First-principles data

- PbLa6O4(PO4)4 in P-1, (-211) face, against: InP: HSE06, as a correction to r²SCAN (remark: about 1.1 eV less on a face of like energy) ionisation energy by HSE06 7.21 eV, electron affinity by HSE06 1.43 eV
- AlSiSe in R-3m, (0001) surface, against: TiO2: HSE06, as a correction to r²SCAN+rVV10 ionisation energy by HSE06 5.25 eV, electron affinity by HSE06 3.49 eV
- silver tricyanomethanide in Ima2, (010) face: HSE06, as a correction to r²SCAN+rVV10 ionisation energy by HSE06 6.68 eV, electron affinity by HSE06 2.01 eV
- GdYGaAlO6 in P-1, (1-12) surface, against: GaN: HSE06, as a correction to r²SCAN ionisation energy by HSE06 7.94 eV, electron affinity by HSE06 1.09 eV
- silver copper indium telluride (AgCu3In4Te8) in P1, (102) face: HSE06, as a correction to r²SCAN+rVV10 ionisation energy by HSE06 5.22 eV, electron affinity by HSE06 at the most stable face 4.22 eV
- aluminum vanadate in R-3, (0001) face: HSE06, as a correction to r²SCAN+rVV10 ionisation energy by HSE06 10.08 eV, electron affinity by HSE06 5.55 eV
- KSc3Ta2W2O16 in P2/c, (010) face: HSE06, as a correction to r²SCAN ionisation energy by HSE06 7.99 eV, electron affinity by HSE06 3.04 eV
- rubidium potassium copper phosphide (RbKCuP) in Pnma, (101) face: HSE06, as a correction to r²SCAN+rVV10 ionisation energy by HSE06 1.81 eV, electron affinity by HSE06 at the most stable face 0.07 eV
- K2MgSiTe2Se2 in P-421m, (110) face: HSE06, as a correction to r²SCAN+rVV10 (remark: about 2.2 eV more on a face of like energy) ionisation energy by HSE06 3.69 eV, electron affinity by HSE06 at the most stable face 1.15 eV
- cadmium palladium tin oxide (CdPdSn2O7) in Cmcm, (101) face: HSE06, as a correction to r²SCAN+rVV10 (remark: the crystal distorts in a learned potential) ionisation energy by HSE06 7.98 eV, electron affinity by HSE06 at the most stable face 5.35 eV
- titanium vanadium oxide (Ti2V2O9) in C2/m, (001) face: HSE06, as a correction to r²SCAN+rVV10 ionisation energy by HSE06 9.88 eV, electron affinity by HSE06 at the most stable face 6.56 eV
- silver tin fluoride (AgSnF6) in P-1, (010) face: HSE06, as a correction to r²SCAN+rVV10 ionisation energy by HSE06 10.42 eV